Crystal	Space group	System	Functional	Remark	Result
TaNbN	P1	-	RPBE	-	near-Fermi-level density of states (DOS, window half-width ≈ 0.4 eV) 0.391 states/eV per atom
Al3In	R-3m	Pb substituting for In, under -1.5% of biaxial strain in the (111) plane, 1 in 9	LDA	-	near-Fermi-level density of states (DOS, window half-width ≈ 0.4 eV) 0.430 states/eV per atom
Al₁₀MoNb	R3̄	Sn dopant on an Al site (next to 9 Al and 3 Mo), 1 out of 40	PBEsol	-	near-Fermi-level density of states (DOS, window half-width ≈ 0.4 eV) 0.234 states/eV per atom
C15 BiAu₂	-	neutral Au antisite on the Bi site, 24-atom simulation cell	optB86b-vdW	-	near-Fermi-level density of states (DOS, window half-width ≈ 0.4 eV) 0.311 states/eV per atom
rhombohedral antimony	-	substitutional Pb dopant, 1 out of 32	TPSS	doubtful	near-Fermi-level density of states (DOS, window half-width ≈ 0.4 eV) 0.195 states/eV per atom
VWO₄	P6̄m2	N dopant on an O site (next to 3 V), 1 out of 16	LDA	-	near-Fermi-level density of states (DOS, window half-width ≈ 0.4 eV) 0.298 states/eV per atom; spin polarization near EF -5.68 %; net magnetic moment of the simulation cell (spin only) 2.118 μ_B; maximum spin magnetic moment on a single atom 0.521 μ_B
WTaTe₄	P6̄m2	As dopant on a Te site (next to 3 W), 1 out of 16	LDA	doubtful: the average over energy may be far from the value at the Fermi level itself, and can even change the other way	near-Fermi-level density of states (DOS, window half-width ≈ 0.4 eV) 0.517 states/eV per atom
CuMgO₂	I4₁/amd	neutral Mg vacancy, 32-atom simulation cell	LDA	-	near-Fermi-level density of states (DOS, window half-width ≈ 0.4 eV) 0.471 states/eV per atom